| Compound | Space group | Theory | Density of states at the Fermi level [per eV per atom] |
|---|---|---|---|
| Sc3ZrRu2 | P4/mmm, #123 | r2SCAN meta-GGA | 0.80 |